Calculated properties

compound, symmetry, case, method, result
monoclinic Sb3Se2, C2/m, -, r²SCAN, lattice constant a 7.156 Å; lattice constant b 4.143 Å; lattice constant c 10.19 Å; density 6.086 g/cm³; mean distance to the nearest neighbour 2.871 Å; mean distance from Se to its 6 nearest neighbours 3.143 Å
monoclinic AgSn2Bi intermetallic, P21/m, "(100) surface plane, d_slab = 7.9 Å", PBEsol, density of states within about 0.2 eV of the Fermi level 0.384 states/eV per atom
monoclinic Co4Ni8Cu intermetallic, C2/m, "(100) surface plane, d_slab = 3.9 Å", PBEsol+DMFT, calculated band gap 0.00 eV
monoclinic HfZrV2C3N, P2/m, -, PBEsol, highest zone-centre vibration of the computed cell 696.1 cm⁻¹